First-principles data

Task: estimate the DD-PBE0 on HSE06 geometries result for a vacancy of Y in cubic Y2O3 [Ia-3] (charge +2, spin 3/2, on the Y site with 6 O at a mean 2.28 Å, about C2 symmetry, nucleus: Y with 6 O at 2.23 to 2.32 Å, 2.28 Å from the atom with the most spin, mean of 2 alike) (remark: the state is in doubt; the ground state is unsure; the isotropic part lacks core polarization).
Answer: isotropic hyperfine constant a of yttrium-89 1.65 MHz and Y-89 axial HFCC b (A∥ = a_iso + 2b) -0.32 MHz